| formula | theory | electrical conductivity at an electron concentration of 10¹⁹ cm⁻³ and 900 K (AMSET) [S/cm] |
|---|---|---|
| CdI2-type hafnium disulphide | AMSET without the carriers' screening of phonons (r²SCAN's bands fitted to HSE06's, with spin-orbit coupling) | 9 |